Computed values

GGA-PBE predicts that MgLi2As (F-43m, cubic) has a ΔEf of -0.36 eV atom⁻¹.